DFT results

We ran r2SCAN+rVV10 on NiSc<sub>6</sub>Cl<sub>10</sub> (nickel scandium chloride) (P-1) and found that its calculated E<sub>P</sub> at the smallest direct gap is 0.13 eV.

When InAlSiO<sub>4</sub> (Pna2<sub>1</sub>) is calculated with r2SCAN, the calculated E<sub>P</sub> at the smallest direct gap is 1.96 eV.